Simulation summary

formula & symmetry & system & method & remark & result \\
\hline
Y2Ir3Si5 & Ibam & axes c < a < b & DFT (r2SCAN) & - & a 9.941 angstrom; b-axis length 11.421 angstrom; c 5.815 angstrom \\
polar orthorhombic (Pca21) Hf0.5Zr0.5O2 with Se on 3.12% of the anion sites & - & stress-free, one quasi-random Hf16Zr16O62Se2 cell & hybrid DFT (HSE06) & not checked against measurements & lattice constant a 5.292 angstrom; b-axis length 5.097 angstrom; lattice parameter c 5.099 angstrom \\
Chevrel-phase YMo6Se8 & - & - & DFT (r2SCAN) & - & a (hexagonal axes) 9.518 angstrom; c (hexagonal axes) 11.822 angstrom \\
layered hexagonal (held flat) Al0.75Sc0.25N with Ge on 6.25% of the cation sites and compensating vacancies on 2.08% of the cation sites & - & stress-free, one quasi-random Al32Sc12Ge3N48 cell & DFT (PBEsol) & not checked against measurements & lattice constant a 3.402 angstrom; lattice parameter c 4.267 angstrom \\
perovskite-phase SrTiO3 with 1 zinc substituted for titanium and 1 oxygen vacancy for every 8 formula units & - & lowest arrangement found, stress-free, space group P1, pseudocubic axes a ≤ b ≤ c & DFT (PBEsol) & not checked against measurements & a 3.881 angstrom; cell length b 3.893 angstrom; c 3.909 angstrom; V/Z 59.06 Å³; mean bridging-anion bond angle between neighbouring octahedra 171.0 deg \\
Nb2C & Pnma & axes b < c < a & DFT (r2SCAN) & - & a 10.971 angstrom; b-axis length 3.094 angstrom; c 4.975 angstrom \\
wurtzite Al0.67Sc0.33N with Ga on 16.7% of the cation sites & - & stress-free, one quasi-random Al24Sc16Ga8N48 cell & DFT (r2SCAN) & - & lattice constant a 3.273 angstrom; lattice parameter c 5.067 angstrom \\
ZrO2 in the polar orthorhombic Pca2_1 structure with Y replacing 12.5% and Ge replacing 6.25% of the cations, charge-balanced by vacancies on 3.12% of the O sites & - & stress-free, one quasi-random Zr26Y4Ge2O62 cell & DFT (PBEsol) & not checked against measurements & lattice constant a 5.243 angstrom; b-axis length 5.092 angstrom; lattice parameter c 5.114 angstrom \\